We ran r2SCAN+rVV10 on a surface Ru atom (bonded to 6 Al and 4 Ru, and to Ti of the adsorbate; 0.1 Å below the adsorbate-free surface's top heavy atom) beside intact adsorbed TiF4 on clean (110)-oriented RuAl surface (coverage 1.00 per nm²) and found that its minimum Ru–Al bond length is 2.56 angstrom, its longest Ru–Al bond is 2.66 angstrom, its shortest Ru–Ru bond is 2.84 angstrom, its max. Ru-Ru bond distance is 3.06 angstrom and its r(Ru_surf–Ti_ads) is 2.36 angstrom.